DFT results

aqueous oxidation of the Si-Si bond of SiH(GeH3)2-SiH3 (a cluster model of SiGe) by peracetic acid, extra explicit H2O: 3, etchant: 1 mol/L, mechanism: one-step oxidation
functional: PBE0-D3(BJ)/SMD//B3LYP-D4
remark: this method missed its lab check
Gibbs free energy of activation ΔG‡ at 25 °C for the greatest climb from the reactants or any previously reached minimum: 101.2 kJ mol⁻¹
log10 of the pseudo-first-order Eyring rate constant per bond in s⁻¹ at 25 °C and 1 mol/L etchant: -4.9

aqueous cleavage of the Ti-N bond of Ti(OH)3-NHTi(OH)3 (a cluster model of the oxidised surface of a nitride of Ti) by acetic acid, microsolvated by 3 extra waters, 1 mol/L etchant, metal binds the entering ligand first
functional: LC-ωPBE-D3(BJ)/SMD//B3LYP-D4
remark: this method missed its lab check; a lower path may exist; the metal has fewer neighbors than in many solids, so may react far more easily than its film; the metal may hold too few waters; ωB97M-V's barriers on metals are below measured ones; forms with a further bridge, which can be much lower, were left out
Gibbs free energy of activation ΔG‡ at 25 °C for the greatest climb from the reactants or any previously reached minimum: 25.4 kJ mol⁻¹
log10 of the pseudo-first-order Eyring rate constant per bond in s⁻¹ at 25 °C and 1 mol/L etchant: 8.3

silicon nitride Si-N hydrolysis (aqueous, H$_2$PO$_4$⁻-assisted, cluster model Si(NH$_2$)$_3$-NH$_2$), 3 additional explicit water molecules, 1 M etchant, associative mechanism
functional: LC-ωPBE-D3(BJ)/SMD//B3LYP-D4
remark: this method missed its lab check; ωB97M-V's Si-N barriers are far below those from measured etch rates
ΔG‡(25 °C, largest rise from reactants or any earlier minimum, incl. off-path): 75.4 kJ mol⁻¹
log10 of the pseudo-first-order Eyring rate constant per bond in s⁻¹ at 25 °C and 1 mol/L etchant: -0.4

wet-etch step in which aqueous HF cleaves the Si-H bond on silicon (modeled as the cluster Si(SiH$_3$)(OH)$_2$-H), 3 additional explicit water molecules, 1 M etchant, associative mechanism
functional: LC-ωPBE-D3(BJ)/SMD//B3LYP-D4
remark: this method missed its lab check
Gibbs free energy of activation ΔG‡ at 25 °C for the greatest climb from the reactants or any previously reached minimum: 68.3 kJ mol⁻¹
log10 of the pseudo-first-order Eyring rate constant per bond in s⁻¹ at 25 °C and 1 mol/L etchant: 0.8

aqueous cleavage of the In-N bond of [In(OH)3-NH2]⁻ (a cluster model of InN in an alkali) by water, hydrolyzed in pure water, 3 more waters included explicitly
functional: ωB97M-V/SMD//B3LYP-D4
remark: this method missed its lab check; the metal has fewer neighbors than in many solids, so may react far more easily than its film; the metal may hold too few waters; ωB97M-V's barriers on metals are below measured ones
Gibbs free energy of activation ΔG‡ at 25 °C for the greatest climb from the reactants or any previously reached minimum: 28.7 kJ mol⁻¹
log₁₀(k$_{TST}$/s⁻¹) per bond (pure H₂O, 25 °C): 7.8

Ge–O bond breaking by HCl(aq) in the oxide of SiGe modeled as a Ge(OH)$_3$-OSi(OH)$_3$ cluster, 1 M pre-complexed etchant, +3 explicit H2O, associative route
functional: LC-ωPBE-D3(BJ)/SMD//B3LYP-D4
remark: this method missed its lab check
Gibbs free energy of activation ΔG‡ at 25 °C for the greatest climb from the reactants or any previously reached minimum: 30.4 kJ mol⁻¹
log10(k$_{Eyring}$/s⁻¹) per bond at 25 °C with 1 mol/L pre-associated etchant: 7.5

the aqueous oxidation of the Si-H bond of Si(OSiH3)(SiH3)(OH)-H (a cluster model of silicon with oxygen) by H2O2, 3 further explicit waters, etchant at 1 mol/L, multistep oxidation
functional: DLPNO-CCSD(T)/CBS//B3LYP-D4 plus ωB97M-V/SMD solvation
remark: this method missed its lab check
Gibbs free energy of activation ΔG‡ at 25 °C for the greatest climb from the reactants or any previously reached minimum: 112.9 kJ mol⁻¹
log10 of the pseudo-first-order Eyring rate constant per bond in s⁻¹ at 25 °C and 1 mol/L etchant: -7.0

aqueous Si(OH)$_3$-CH$_2$SiH$_3$ + HF reaction (Si-C cleavage, SiC or SiCO cluster model), 4 added explicit waters, c(etchant) = 1 mol/L, associative path instead of the lowest path located
functional: PBE0-D3(BJ)/SMD//B3LYP-D4
remark: this method missed its lab check
Gibbs free energy of activation ΔG‡ at 25 °C for the greatest climb from the reactants or any previously reached minimum: 169.0 kJ mol⁻¹

reaction of Si(NHSiH$_3$)$_2$(NH$_2$)-NH$_2$ (SiN cluster model) with liquid water to break the Si-N bond, +3 explicit H2O, pure H2O, associative, not the lowest path found
functional: r2SCAN-D4/SMD//B3LYP-D4
remark: this method missed its lab check; ωB97M-V's Si-N barriers are far below those from measured etch rates
Gibbs free energy of activation ΔG‡ at 25 °C for the greatest climb from the reactants or any previously reached minimum: 69.8 kJ mol⁻¹

Si–Ge bond cleavage in SiHF$_2$-GeH$_3$ (a cluster model of SiGe) by F⁻ in aqueous solution, 3 added explicit waters, c(etchant) = 1 mol/L, associative path instead of the lowest path located
functional: r2SCAN-D4/SMD//B3LYP-D4
remark: this method missed its lab check; rough, as a constrained structure stands in for a saddle; ωB97M-V's barriers for Ge and SiGe are far above those from measured etch rates
Gibbs free energy of activation ΔG‡ at 25 °C for the greatest climb from the reactants or any previously reached minimum: 43.2 kJ mol⁻¹

Ge–H bond scission by HF$_2$⁻(aq) in the GeH(GeH$_3$)$_2$-H cluster model of germanium, 6 additional explicit water molecules, 1 M etchant, direct pathway without adduct formation
functional: PBE0-D3(BJ)/SMD//B3LYP-D4
remark: this method missed its lab check; ωB97M-V's barriers for Ge and SiGe are far above those from measured etch rates
Gibbs free energy of activation ΔG‡ at 25 °C for the greatest climb from the reactants or any previously reached minimum: 132.1 kJ mol⁻¹
log10 of the pseudo-first-order Eyring rate constant per bond in s⁻¹ at 25 °C and 1 mol/L etchant: -10.3

H$_3$O⁺-assisted cleavage of the Si–N bond of Si(NH$_2$)$_2$F-NH$_2$ (a Si3N4 model cluster) by HF in water, associative alternative to the most favorable pathway found, 1 M etchant as a preformed complex, 3 added explicit waters
functional: DLPNO-CCSD(T)/CBS//B3LYP-D4 plus ωB97M-V/SMD solvation
remark: this method missed its lab check; ωB97M-V's Si-N barriers are far below those from measured etch rates
Gibbs free energy of activation ΔG‡ at 25 °C for the greatest climb from the reactants or any previously reached minimum: 51.4 kJ mol⁻¹

aqueous cleavage of the Si-C bond of Si(CH2SiH3)(OH)2-CH2SiH3 (a cluster model of SiC or SiCO) by water (helped by H2PO4⁻), 1 M etchant, +3 explicit H2O, dissociative route
functional: ωB97M-V/C-PCM//B3LYP-D4
remark: this method missed its lab check
Gibbs free energy of activation ΔG‡ at 25 °C for the greatest climb from the reactants or any previously reached minimum: 159.1 kJ mol⁻¹
log10 of the pseudo-first-order Eyring rate constant per bond in s⁻¹ at 25 °C and 1 mol/L etchant: -15.1

aqueous cleavage of the Si-O bond of Si(OH)3-OPO(OH)2 (a cluster model of phosphosilicate glass) by F⁻, 3 additional explicit water molecules, 1 M etchant, associative mechanism
functional: r2SCAN-D4/SMD//B3LYP-D4
remark: this method missed its lab check
Gibbs free energy of activation ΔG‡ at 25 °C for the greatest climb from the reactants or any previously reached minimum: 30.6 kJ mol⁻¹
log10 of the pseudo-first-order Eyring rate constant per bond in s⁻¹ at 25 °C and 1 mol/L etchant: 7.4

the aqueous cleavage of the Si-N bond of Si(NHSiH3)2(NH2)-NH2 (a cluster model of silicon nitride) by acid hydrolysis with H3O⁺, 3 further explicit waters, etchant at 1 mol/L, associative path
functional: ωB97M-V/C-PCM//B3LYP-D4
remark: this method missed its lab check; the vibrations don't confirm a saddle; ωB97M-V's Si-N barriers are far below those from measured etch rates
Gibbs free energy of activation ΔG‡ at 25 °C for the greatest climb from the reactants or any previously reached minimum: 21.1 kJ mol⁻¹
log10 of the pseudo-first-order Eyring rate constant per bond in s⁻¹ at 25 °C and 1 mol/L etchant: 9.1

attack of OH⁻ on Si(OH)$_3$-C(SiH$_3$)$_3$ (a cluster representing SiC or SiCO) with Si–C cleavage in water, 3 additional explicit water molecules, 1 M etchant, associative mechanism
functional: ωB97M-V/C-PCM//B3LYP-D4
remark: this method missed its lab check
Gibbs free energy of activation ΔG‡ at 25 °C for the greatest climb from the reactants or any previously reached minimum: 62.3 kJ mol⁻¹
log10 of the pseudo-first-order Eyring rate constant per bond in s⁻¹ at 25 °C and 1 mol/L etchant: 1.9